Simulation summary

DFT-r2SCAN gives AgAlV in #129 a vanadium electric field gradient (Vzz) of 4.63 ×10²¹ V/m², a quadrupole asymmetry parameter for vanadium of 0.00, an absolute value of eQV_zz/h at the vanadium nucleus of 5.83 MHz, a frequency of the uppermost V NQR line of 1.25 MHz, a silver electric field gradient (Vzz) of -4.41 ×10²¹ V/m² and a quadrupole asymmetry parameter for silver of 0.00.
r²SCAN+U predicts that Ag2ZnMnO4 in P2/m has a net magnetization of 0.00 μ_B/atom.
DFT-r2SCAN predicts that Sn11Y5 in #71 has a 11 component of the elastic stiffness tensor in Voigt notation of 117 GPa, a 12 component of the elastic stiffness tensor in Voigt notation of 58.7 GPa, a 13 component of the elastic stiffness tensor in Voigt notation of 34.5 GPa, a 22 component of the elastic stiffness tensor in Voigt notation of 103 GPa, a 23 component of the elastic stiffness tensor in Voigt notation of 40.9 GPa and a 33 component of the elastic stiffness tensor in Voigt notation of 89.5 GPa.
DFT-r2SCAN gives ordered AuIn0.5Ga0.5O3 in #15 a r2SCAN band gap without spin-orbit coupling of 1.46 eV.
r²SCAN+U gives F7O5V4 in #1 a V/N of 12.4 Å^3/atom.
r²SCAN+rVV10 gives RbNpPo2 in R-3m (remark: Three compounds that might be among its lowest competing phases, Np5Po3 (structure by analogy, space group P6_3/mcm, with 16 atoms in its primitive cell), Np3Po4 (structure by analogy, space group I-43d, with 14 atoms in its primitive cell) and Np2Po3 (structure by analogy, space group I-42d, with 40 atoms in its primitive cell), went uncalculated, so the energy above the hull may be too low) an E above hull of 0.0 meV atom⁻¹.
DFT-r2SCAN gives BaGe2In3 in #12 a reflectance at 450 nm of 61 %, a reflectance at 550 nm of 60 %, a reflectance at 633 nm of 59 % and a reflectance at 650 nm of 59 %.
DFT-r2SCAN predicts that RuSnU in #189 has a number of 5s electrons per tin atom in filled states of 1.2, an occupied Sn 5s band center relative to the Fermi level of -7.86 eV, a number of 5p electrons per tin atom in filled states of 2.5 and an occupied Sn 5p band center relative to the Fermi level of -3.00 eV.